- La2Ni4GaSi3 in P-4m2: OFR2 N(E) within ~0.4 eV of EF 0.695 states/eV per atom
- AlB2-type TiB2, Nb_Ti center, dopant: Nb, 12.5%: BEEF-vdW N(E) within ~0.4 eV of EF 0.181 states/eV per atom
- TiIrAl3 in Pm-3m: r²SCAN+rVV10 N(E) within ~0.4 eV of EF 0.602 states/eV per atom, spin polarization ratio near the Fermi energy 50.75 %, highest spin moment of any atom 1.000 μB
- A15 Ti3Ir: r²SCAN N(E) within ~0.4 eV of EF 1.232 states/eV per atom
- Mo6CoAg in Pm-3, Ag_Co⁰ center, 32-atom host supercell: HSE12s N(E) within ~0.4 eV of EF 0.572 states/eV per atom, spin polarization ratio near the Fermi energy 1.28 %
- CoGa5 in I4/mcm: PBEsol N(E) within ~0.4 eV of EF 0.385 states/eV per atom
- SrMg4AgZn2 in R-3m, In_Ag center, 1 in every 4 substituted: r²SCAN+D3(BJ)-ATM N(E) within ~0.4 eV of EF 0.394 states/eV per atom
- HfW2MoSi8 in Fmmm, Ge substituting for Si (next to 1 Mo, 5 Si and 4 W), 1 in 16: r²SCAN+SOC N(E) within ~0.4 eV of EF 0.271 states/eV per atom